DFT results

tetragonal ordered CdTe0.25Se0.25S0.5 (I-42m); r²SCAN; Kurtz–Perry effective second-harmonic generation coefficient dKP 22.1 pm/V; d_max for E(2ω) ∥ E(ω) 30.2 pm/V; Miller's delta 0.145 pm/V